Simulation summary

AlCl3 adsorbed on α-quartz SiO2(10-10) with 7.6 vicinal silanols per nm², undissociated, 0.76 molecules/nm² / ωB97M-V//r²SCAN+rVV10 (remark: the same calculation in r2SCAN+rVV10 missed its lab check) / E(adsorbate/surface) − E(surface) − ½E(Al2Cl6) -1.07 eV